| crystal | case | theory | remark | result |
|---|---|---|---|---|
| H abstraction from CH3OH* forming CH2OH* and H* on Mo(321) functionalized with 1.8 acac per nm² | 1.67 nm² cell, acac: acetylacetonate | optB88-vdW//rev-vdW-DF2 | the same calculation in rev-vdW-DF2 missed its lab check on clean surfaces' barriers; the layer has a lower arrangement that the search missed; any barrier to entering the layer is left out | energy of the transition state relative to the gas-phase reactant -0.33 eV |
| Ir(Me-amd)(CO)2(g) + H(g) → Ir(CH3NC(CH2)NCH3)(CO)2(g) + H2(g) | Me-amd: N,N'-dimethylacetamidinate | transition-state theory with Eckart tunneling on r2SCAN-D4//ωB97X-D3(BJ) | not checked against measurements; the pair may be trapped as a complex | log10 of the rate constant in cm³ molecule⁻¹ s⁻¹ (100 °C, high-pressure limit) -11.4; log10 of the rate constant in cm³ molecule⁻¹ s⁻¹ (200 °C, high-pressure limit) -11.3; log10 of the rate constant in cm³ molecule⁻¹ s⁻¹ (300 °C, high-pressure limit) -11.2; log10 of the rate constant in cm³ molecule⁻¹ s⁻¹ (400 °C, high-pressure limit) -11.1 |
| (0001) face of beta-Si3N4 carrying 6.0 NH2 sites and 6.0 NH sites per nm² | band of the symmetric N-H stretch of hydrogen-bonded NH2 bonded to Si (mixed with the N-H stretch of weakly hydrogen-bonded NH bonded to two Si; one mode per cell) at the reacting site after the step N-H* + N-Hf(NH2)3* → (N)2Hf(NH2)2* + NH3 (earlier: HfCl4 binds at N-H and loses Cl as HCl, then NH3 replaces the grafted group's Cl with NH2, releasing HCl (three times)), cell area 1.5 nm² | rev-vdW-DF2 | not checked against measurements; the product may have lower forms | infrared intensity (per cell, field normal to the surface) 11 km/mol |
| aqueous-phase scission of the aluminum–phosphorus bond in AlCl2(H2O)-PH2 (a molecular model for AlP) by H3PO4 | 3 additional explicit waters, etchant concentration 1 mol/L, via initial coordination of the entering group to the metal | ωB97M-V/C-PCM//B3LYP-D4 | this method missed its lab check; the vibrations don't confirm a saddle; the metal has fewer neighbors than in many solids, so may react far more easily than its film; the metal may hold too few waters; ωB97M-V's barriers on metals are below measured ones | Gibbs energy barrier at 25 °C (largest rise from the reactants or any minimum reached first) 48.5 kJ/mol; log10 of the Eyring rate per bond in s⁻¹ (25 °C, 1 mol/L of etchant) 4.3 |
| amorphous In-Zn oxide (In:Zn = 1:5) | In atom (bonded to 4 O; 3.48 Å from the defect) at an O vacancy (charge 0; the missing O was bonded to 2 In and 2 Zn; nearest metals In at 1.5 Å, Zn at 2.0 Å, In at 2.5 Å, Zn at 2.5 Å and Zn at 3.3 Å) | r²SCAN | not checked against measurements; a learned potential made the glass; includes a lasting rearrangement of the glass; with the core hole its sign may differ | initial-state In 1s binding-energy shift (relative to its element's mean in the defect-free film) 0.22 eV; initial-state In 1s binding-energy shift (relative to the same atom without the defect) -0.03 eV |
| Al3Ti grown by thermal ALD on Al-terminated Al3Ti(110) with sequential pulses of Ti(C6H6)2 and then Al(CH3CH(CH2)CH3)3 | doses: 10 Pa for 2 s then 100 Pa for 10 s, with 5 s purges | a mean-field microkinetic model on rev-vdW-DF2 (worse than guessing on published processes) | this model missed its lab check; the model has no sink for the precursor's carbon, so any that stays limits growth; the cycles deposit an excess of the co-reactant's metal, with solid C favoured; the co-reactant alone keeps depositing its own metal | net Al growth per cycle (300 °C) 20 atoms/nm²; net Al growth per cycle (400 °C) 510 atoms/nm² |
| wurtzite GaN | Mg_Ga–Zn_Ga pair, charge -1, spin 1/2, about C1 symmetry, nucleus: Ga with 4 N at 1.93 to 1.95 Å, 3.64 Å from the atom with the most spin | HSE06 | the isotropic part lacks core polarization | isotropic ⁶⁹Ga hyperfine coupling a -21.6 MHz; axial ⁶⁹Ga hyperfine coupling b (A∥ = a + 2b) 0.42 MHz |
| initially bare amorphous InGaZnO4, after adsorbing 3.4 HF per nm² | 1.16 nm² cell | r2SCAN+rVV10 | a rebuilt layer, which a real surface needn't reach; from a provisional projection; one patch of a glass that a learned potential made | mean ICOHP of the intact back bonds to O before the modification (surface Ga bonded to 1 F of the added atoms) -5.61 eV; mean ICOHP of the intact back bonds to O after the modification (surface Ga bonded to 1 F of the added atoms) -6.38 eV |